DFT results

Ag7Sn in Fm-3m, neutral Ag self-interstitial, 32-atom cell by PBEsol+D3(BJ) (remark: doubtful) -> density of states within about 0.4 eV of the Fermi level 0.306 states/eV per atom
Ti4SnC2Se in P-6m2 by vdW-DF2 -> density of states within about 0.4 eV of the Fermi level 0.464 states/eV per atom
D019 Mn3Ge by HSE06 -> density of states within about 0.4 eV of the Fermi level 0.523 states/eV per atom, spin polarisation near the Fermi level -49.78 %, largest spin moment on one atom 3.991 μB; vs expt.: ordered moment 2 μB (hexagonal, for Mn, neutron diffraction)
Ge7C in P-43m, neutral Ge-site vacancy (next to 1 C), 32-atom cell by rSCAN -> density of states within about 0.4 eV of the Fermi level 0.229 states/eV per atom